DFT results

Experiment gives AuSe (C2/m) a formation enthalpy of -1.9 kcal/mol (α, 298 K). AuSe [C2/m] was studied in HSE06+D3, where its E_form equals 0.0 eV per atom.